Simulation summary

formula, space group, system, theory, remark, surface energy γ [J/m^2]
IrCaBa2O6, Fm-3m, (100) face, DFT (r2SCAN), may be polar, 1.1
Al2Th, P6/mmm, (0001) face, DFT (LDA), -, 1.8
Cu2HgSnSeS3, Cm, (20-1) surface, DFT (r2SCAN), -, 0.4
Pt4La2B, P21/m, (10-2) face, DFT (PBEsol), -, 1.1